Calculated properties

* BaRh2Ga3 in P6/mmm: r2SCAN+SOC E_form -0.6 eV atom⁻¹